DFT results

We ran r2SCAN+rVV10 on vacancy-compensated Al-doped Pca2₁ Hf0.5Zr0.5O2, Al on 6.25% of cation sites and vacancies on 1.56% of O sites (on a (111) polar-phase template at -1% epitaxial strain, in its own energetically favored orientation, one Hf15Zr15Al2O63 quasirandom configuration) (remark: not checked against measurements) and found that its shortest pseudocubic lattice parameter is 5.012 angstrom, its pseudocubic lattice parameter b_pc, with a_pc ≤ b_pc ≤ c_pc is 5.029 angstrom and its longest cell edge in the pseudocubic setting is 5.221 angstrom. When an H atom (neighbours In at 1.84 Å (which has 5 O), Zn at 1.93 Å (4 O); nearest O at 2.42 and 2.53 Å) at interstitial H (charge -1; as H on metal; nearest metals In at 1.8 Å, Zn at 1.9 Å, In at 2.5 Å, In at 2.8 Å and Zn at 2.8 Å) in amorphous indium-zinc oxide (1:1 In:Zn) is calculated with DFT (r2SCAN) (remark: such values missed their lab check, which had only other elements; a learned potential made the glass; usually not the lowest form at this charge), the nuclear quadrupole coupling constant C_Q of ²H is 0.052 MHz and the EFG asymmetry parameter η is 0.12. We ran hybrid DFT (HSE06) on a pair made of a silicon self-interstitial and a substitutional tin impurity in Si (charge +1, spin 1/2, about Cs symmetry, nucleus: Si with 3 Si at 2.33 to 2.34 Å and 1 Sn at 2.53 Å, 4.7 Å from the atom with the most spin) (remark: this charge is never the stable one; the isotropic part lacks core polarization) and found that its ²⁹Si principal hyperfine coupling constant (smallest in magnitude) is -31.3 MHz, its ²⁹Si hyperfine parameter A_2 (principal values ordered by magnitude) is -31.3 MHz and its ²⁹Si principal hyperfine coupling constant of largest magnitude is -36.8 MHz. When W in Im-3m (in tension along [211], other stresses relaxed) is calculated with RPBE (remark: the same calculation in r2SCAN missed its lab check), the ideal tensile strength (ITS, first local maximum in true stress) is 28.4 GPa.